First-principles data

Crystal  Symmetry  Case  Method  Remark  E_int of the pair (< 0 for attraction) [eV]
Pd8PtTe6  Pm, no. 6  middle pair  optB86b-vdW  doubtful: it includes the strain energy of another functional's geometry  -0.003
Ta2Mo2SSe6I  Pm  close pair  rVV10  -  0.187
Mg4MnNi7  P2/m, no. 10  far pair  HISS  doubtful: it includes the strain energy of another functional's geometry  3.826
Ga13Si2Al5B5As25  P1  close pair  GFN1-xTB (tight binding)  doubtful: this method may have relaxed the cell to another structure than the given one  -0.178
Hg7BiO8  Cm  close pair  optB88-vdW  doubtful: it includes the strain energy of another functional's geometry  0.325
MgAl11N8As4  Cm  close pair  HSE06  doubtful: it includes the strain energy of another functional's geometry  1.016
Ta9MoNb2C6  P3m1, no. 156  far pair  r²SCAN  doubtful: the reference from which the result counts may be unsound  0.030
Sr2TaNb4CO8  Fmm2, no. 42  middle pair  MS-PBEl  doubtful: it includes the strain energy of another functional's geometry  0.103
Al12GeP7As2Sb2  P1, no. 1  middle pair  HSE06  doubtful: it includes the strain energy of another functional's geometry  0.092
ScAg3As2O7N  Cm, no. 8  close pair  HSE06  doubtful: the reference from which the result counts may be unsound  -0.209
Mg2Zr4In9Pb  P1, no. 1  far pair  PET-OMAD-S (machine-learned potential)  -  -0.034
Ga12Al9Ge2P19  P3, no. 143  far pair  HSE06  doubtful: it includes the strain energy of another functional's geometry  -0.170